harmonic transition-state theory on optB88-vdW//rev-vdW-DF2 gives the reaction Co(CH3CH(CH3)NCHCNCH(CH3)CH3)* → Co* + CH3CH(CH3)NCHCNCH(CH3)CH3* on Co/Si-terminated CoSi(100) precovered with 12.8 Si per nm² (lateral cell area: 1.56 nm²) (remark: the same calculation in rev-vdW-DF2 missed its lab check on clean surfaces' barriers; the surface itself rearranges; the path may rise further; only an estimate, as no saddle converged) a log10(kf/s⁻¹) at 200 °C of -0.6, a log10(kf/s⁻¹) at 300 °C of 1.6 and a log10(kf/s⁻¹) at 400 °C of 3.1.

harmonic transition-state theory on RPBE//rev-vdW-DF2 predicts that the reaction ZrCpCl3* + Al(CH3)3* → Al(CH3)3Cl* + ZrCpCl2* on Al-terminated D023-ZrAl3(110) (remark: only an estimate, as no saddle converged) has a log10 of the forward reaction rate per site in s⁻¹ at unit coverages and 200 °C of 4.5, a log10 of the forward reaction rate per site in s⁻¹ at unit coverages and 300 °C of 5.9, a log10 of the forward reaction rate per site in s⁻¹ at unit coverages and 400 °C of 6.9 and a log10(k_rev/s⁻¹) at 300 °C, per site at unit coverages of 2.4.

harmonic transition-state theory on RPBE//rev-vdW-DF2 predicts that the reaction Ni(tmeda)Cl2* + AlH2* → Ni(tmeda)Cl* + AlH2Cl* on Al-terminated Ni2Al3(10-11) (tmeda: tetramethylethylenediamine) (remark: a lower path, on which other bonds change too, may exist) has a log10 of the forward reaction rate per site in s⁻¹ at unit coverages and 200 °C of 6.4, a log10 of the forward reaction rate per site in s⁻¹ at unit coverages and 300 °C of 7.6, a log10 of the forward reaction rate per site in s⁻¹ at unit coverages and 400 °C of 8.4 and a log10(k_rev/s⁻¹) at 300 °C, per site at unit coverages of 1.0.

harmonic transition-state theory on optB88-vdW//rev-vdW-DF2 predicts that the reaction Ir(EtCp)(cod)* + O* → Ir(cyclo[C(CHCH3)CHCHCHCH])(cod)* + OH* on Ir(211) (cod: 1,5-cyclooctadiene) (remark: the same calculation in rev-vdW-DF2 missed its lab check on barriers; an adsorbate's ring lies on the surface, and has nearly left its metal; a lower path, on which other bonds change too, may exist; the barrier may be far too high, as the path may not begin at the reactant's lowest pose) has a log10 of the forward reaction rate per site in s⁻¹ at unit coverages and 200 °C of -3.4, a log10 of the forward reaction rate per site in s⁻¹ at unit coverages and 300 °C of -0.4, a log10 of the forward reaction rate per site in s⁻¹ at unit coverages and 400 °C of 1.7 and a log10(k_rev/s⁻¹) at 300 °C, per site at unit coverages of -8.6.

harmonic transition-state theory on RPBE//rev-vdW-DF2 predicts that AlH(CH3)2Cl* + Cu* → AlH(CH3)Cl* + Cu(CH3)* on η2-CuAl(001) (axes b < c < a) with mixed Al/Cu termination (remark: the saddle is only one stage's, and another may be higher; DFT didn't follow the whole path) has a log10 of the forward reaction rate per site in s⁻¹ at unit coverages and 200 °C of 3.4, a log10 of the forward reaction rate per site in s⁻¹ at unit coverages and 300 °C of 4.9, a log10 of the forward reaction rate per site in s⁻¹ at unit coverages and 400 °C of 6.0 and a log10(k_rev/s⁻¹) at 300 °C, per site at unit coverages of 2.9.

harmonic transition-state theory on optB88-vdW//rev-vdW-DF2 predicts that the reaction Mo((CH3)3CN)2(N(CH3)2)2* + H* → Mo((CH3)3CN)2(N(CH3)2)* + HN(CH3)2* on Si-terminated tetragonal MoSi2(112) precovered with 4.8 H per nm² (1.65 nm² cell) (remark: the same calculation in rev-vdW-DF2 missed its lab check on clean surfaces' barriers; the surface itself rearranges; may be too fast, as any rise to the separated fragments isn't counted) has a log10 of the forward reaction rate per site in s⁻¹ at unit coverages and 200 °C of 3.5, a log10 of the forward reaction rate per site in s⁻¹ at unit coverages and 300 °C of 5.4 and a log10 of the forward reaction rate per site in s⁻¹ at unit coverages and 400 °C of 6.7.

harmonic transition-state theory on rev-vdW-DF2 predicts that the reaction Al(EtCp)Cl* → AlCl* + (EtCp)* on Al/Ir-terminated IrAl(110) (remark: this method missed its lab check on barriers; an adsorbate's ring lies on the surface, and has nearly left its metal) has a log10(kf/s⁻¹) at 200 °C of 10.2, a log10(kf/s⁻¹) at 300 °C of 10.7 and a log10(kf/s⁻¹) at 400 °C of 11.1.

harmonic transition-state theory on r2SCAN+rVV10//rev-vdW-DF2 gives the Si3H8* → SiH3SiHSiH3* + H* step on Si-terminated TaSi2(10-12) at a CH3O precoverage of 7.9 nm⁻² (lateral cell area: 1.53 nm²) (remark: the same calculation in rev-vdW-DF2 missed its lab check on clean surfaces' barriers; the surface itself rearranges; the layer rearranges into a lower form than its reference; an adsorbed state may be short-lived; it may split as it lands; the layer has a lower arrangement that the search missed; counts from the reactant's rearranged layer; the top may be too high, as its layer is in a higher form than the reactant's; the search may have missed a lower arrangement of the layer; may include a further rebuilding of the surface; getting through the layer probably has a higher barrier; only an estimate, as no saddle converged; further bonds break past the saddle) a log10(kf/s⁻¹) at 200 °C of -4.1, a log10(kf/s⁻¹) at 300 °C of -1.7 and a log10(kf/s⁻¹) at 400 °C of 0.1.

harmonic transition-state theory on r2SCAN+rVV10//rev-vdW-DF2 predicts that the reaction acac* → CH3C(O)CHC(CH2)O* + H* on Al/Ru-terminated RuAl(110) (acac: acetylacetonate) (remark: the same calculation in rev-vdW-DF2 missed its lab check on barriers; the slab's lower magnetic state isn't used) has a log10(kf/s⁻¹) at 200 °C of 10.8, a log10(kf/s⁻¹) at 300 °C of 11.2, a log10(kf/s⁻¹) at 400 °C of 11.4 and a log10(k_rev/s⁻¹) at 300 °C, per site at unit coverages of 7.6.

harmonic transition-state theory on r2SCAN+rVV10//rev-vdW-DF2 predicts that the reaction HI* → H* + I* on Mo(110) precovered with 1.7 PhEt per nm² (1.75 nm² cell, PhEt: ethylbenzene) (remark: the same calculation in rev-vdW-DF2 missed its lab check on clean surfaces' barriers; the search may have missed a lower arrangement of the layer; the saddle is mainly another motion than the bond's breaking) has a log10(kf/s⁻¹) at 200 °C of 12.3, a log10(kf/s⁻¹) at 300 °C of 12.3, a log10(kf/s⁻¹) at 400 °C of 12.3 and a log10(k_rev/s⁻¹) at 300 °C, per site at unit coverages of -11.0.

harmonic transition-state theory on r2SCAN+rVV10//rev-vdW-DF2 gives the surface reaction Ta(NH2)I3(ads) + H(ads) → Ta(NH2)I2(ads) + HI(ads) on N-terminated ε-TaN(10-11) (remark: the same calculation in rev-vdW-DF2 missed its lab check on barriers; the path's real top is probably higher; only an estimate, as no saddle converged) a log10 of the forward reaction rate per site in s⁻¹ at unit coverages and 200 °C of -10.5, a log10 of the forward reaction rate per site in s⁻¹ at unit coverages and 300 °C of -6.4, a log10 of the forward reaction rate per site in s⁻¹ at unit coverages and 400 °C of -3.5 and a log10(k_rev/s⁻¹) at 300 °C, per site at unit coverages of 11.7.

harmonic transition-state theory on rev-vdW-DF2 predicts that the reaction PtF6* + H* → PtF5* + HF* on Si-terminated PtSi(011) (axes b < a < c) precovered with 2.5 H per nm² (1.58 nm² cell) (remark: this method missed its lab check on clean surfaces' barriers; it may split as it lands; a lower path, on which other bonds change too, may exist; the path may rise further; only an estimate, as no saddle converged; may be too fast, as any rise to the separated fragments isn't counted; further bonds break past the saddle) has a log10 of the forward reaction rate per site in s⁻¹ at unit coverages and 200 °C of 2.6, a log10 of the forward reaction rate per site in s⁻¹ at unit coverages and 300 °C of 4.5 and a log10 of the forward reaction rate per site in s⁻¹ at unit coverages and 400 °C of 5.8.